DFT results

formula & space group & theory & electron band mass [m_0] \\
\hline
C13H10BrN3O3 & P-1 & r2SCAN+rVV10 & 6.30 \\
Dion–Jacobson Nb2O7PrRb & Imma & DFT (r2SCAN) & 0.63 \\